First-principles data

When ordered Mg$_{0.5}$Zn$_{0.5}$O (space group R3m, No. 160) (under 4 GPa pressure) is calculated with DFT (PBEsol), the V/N is 11.5 Å^3/atom.

We ran DFT (PBEsol) on ordered MgSn$_{0.5}$Si$_{0.5}$N$_{2}$ (space group I$\bar{4}$, No. 82) and found that its V/N is 12.2 Å^3/atom.

When Hf$_{2}$V$_{2}$CN$_{2}$ (space group Imm2, No. 44) is calculated with DFT (PBEsol) (remark: without LO-TO splitting), the top zone-centre optical mode is 687 cm-1.

When Sn$_{3}$SSe$_{3}$Te$_{2}$ (space group P3m1, No. 156) is calculated with rVV10, the elastic stiffness constant C$_{33}$ is 31.13 GPa, the elastic stiffness constant C$_{44}$ is 7.44 GPa and the VRH Poisson's ratio is 0.344.